Calculated properties

At the DFT-PBEsol level, GeSe2 (space group Fdd2) (-1.2% biaxial strain in the (100) plane) shows an energy relative to the unstrained cell of 1.319 meV/atom and a mean in-plane stress, positive in tension of -0.469 GPa.
According to DFT (r2SCAN), orthorhombic Ga₆AsP₅ (space group C222) (+1.6% uniaxial strain along [010]) has an energy relative to the unstrained cell of 1.646 meV/atom and a uniaxial stress, positive in tension of 1.657 GPa.
At the DFT-PBEsol level, cubic titanium indium nitride Ti₃InN (space group Pm3̄m) (+2.4% biaxial strain in the (111) plane) shows an energy relative to the unstrained cell of 10.37 meV/atom and a mean in-plane stress, positive in tension of 5.034 GPa.
According to MACE-MPA-0 (machine-learned potential), orthorhombic-I ZrO2 (space group Pbca) (+3% shear strain between [010] and [001]) has an energy relative to the unstrained cell of 3.286 meV/atom and a shear stress of 2.979 GPa.
At the AM05 level, orthorhombic sodium copper selenide NaCuSe (space group Cmme) (-1% biaxial strain in the (001) plane) shows an energy relative to the unstrained cell of 0.361 meV/atom and a mean in-plane stress, positive in tension of -0.222 GPa.
At the PET-OMAD-S (machine-learned potential) level, rhombohedral Sc₄PdCu₂Ga intermetallic (space group R3̄m) (-0.5% biaxial strain in the (11-20) plane) shows an energy relative to the unstrained cell of 0.492 meV/atom and a mean in-plane stress, positive in tension of -0.904 GPa.
At the DFT (r2SCAN) level, monoclinic Ba₂GeSe₄ (space group P2₁/m) (+3% biaxial strain in the (100) plane, other dimensions held) (remark: doubtful) shows an energy relative to the unstrained cell of 10.60 meV/atom.
According to r2SCAN+rVV10, C2Cl2FNS (space group P212121) (+3.6% biaxial strain in the (001) plane, other dimensions held) has an energy relative to the unstrained cell of 2.869 meV/atom and a mean in-plane stress, positive in tension of 0.574 GPa.
According to DFT (r2SCAN), monoclinic Zr₂TiPd₂Ni₂As₄ (space group Pm) (+1.5% biaxial strain in the (001) plane) has an energy relative to the unstrained cell of 5.043 meV/atom and a mean in-plane stress, positive in tension of 3.269 GPa.
At the DFT-PBEsol level, Ni2Cu (space group P-3m1) (+1.5% biaxial strain in the (0001) plane, other dimensions held) (remark: doubtful) shows an energy relative to the unstrained cell of 7.152 meV/atom.
At the MACE-MPA-0 (machine-learned potential) level, orthorhombic lutetium copper oxide LuCuO₃ (space group Pbcm) (+1.5% shear strain between [010] and [001]) shows an energy relative to the unstrained cell of 0.472 meV/atom and a shear stress of 0.848 GPa.
At the PET-OMAD-S (machine-learned potential) level, perovskite YScO₃ (-3% uniaxial strain along [001]) shows an energy relative to the unstrained cell of 7.189 meV/atom and a uniaxial stress, positive in tension of -6.289 GPa.
At the DFT (r2SCAN) level, trigonal HgCdSeTe (space group P3m1) (+2.4% uniaxial strain along [1-100], other dimensions held) shows an energy relative to the unstrained cell of 3.182 meV/atom and a uniaxial stress, positive in tension of 1.448 GPa.
According to DFT-PBEsol, triclinic Sc₂HfZr₂Co₂ intermetallic (space group P1) (+2% uniaxial strain along [100], other dimensions held) has an energy relative to the unstrained cell of 3.540 meV/atom and a uniaxial stress, positive in tension of 2.876 GPa.
According to MACE-MPA-0 (machine-learned potential), orthorhombic DyTi₂InGa₃ intermetallic (space group Fmm2) (+1.8% shear strain between [001] and [010]) has an energy relative to the unstrained cell of 0.641 meV/atom and a shear stress of 0.613 GPa.
According to r2SCAN+D3(BJ), As2SSe2 (space group R-3m) (-1.2% uniaxial strain along [11-20]) has an energy relative to the unstrained cell of 1.162 meV/atom and a uniaxial stress, positive in tension of -1.385 GPa.